Within mTASK, MoS₃SeW (Pmc2₁) is found to have a calculated minimum direct band gap of 1.953 eV.